First-principles data

IrIn₂O₅ (Pc)
functional: r2SCAN
net magnetic moment: 0.01 μB per atom

SrGe₄ (P3̄m1)
functional: r2SCAN+rVV10
bulk modulus: 60 GPa